With HSE06@PBE, we obtain for a BaAg<sub>2</sub>SnSe<sub>4</sub>(001) slab (I222) (12.9 Å film) an ionization potential of 5.46 eV.

With RPBE, we obtain for Al-site Cd (Cd<sub>Al</sub>) (next to 1 Al and 3 S) in a sheet of ordered AlSe<sub>0.5</sub>S<sub>0.5</sub> (4.17% Cd) (remark: doubtful) an ionization potential of 5.86 eV.